Q: What does DFT (r2SCAN) give for Bi at the Σ19(331)[1-10] STGB in fcc Cu (one solute per 1.11 nm² of GB, occupying the Cu site that is most compressed) (remark: this method missed its lab check)?
A: The energy of the segregated solute minus that of the solute on a substitutional site in bulk Cu is -0.11 eV.